Computed values

Q: What does DFT (PBEsol) give for the (11-20) surface of Cd2SSe (P3m1) (6.3 Å film)?
A: The IP is 6.0 eV.

Q: What does DFT (PBEsol) give for the ordered Zr0.5Ti0.5N (11-20) surface (R-3m, no. 166) (4.7 Å film)?
A: The vacuum work function is 3.1 eV.